bare Cu(111), RuO4 adsorbed on a full inhibitor layer of pyridine (bound by pyridine → C5H4N* + ½ H2; 4.7 per nm²), 1.48 nm² cell
functional: r2SCAN+rVV10
remark: the inhibitors move aside, over an unknown barrier
closest O···Cu contact, O of the molecule to Cu of the surface: 1.95 angstrom
Ru height of the precursor above the pristine layer's top heavy atom: -1.8 angstrom
total Bader charge of the adsorbed molecule: -2.15 e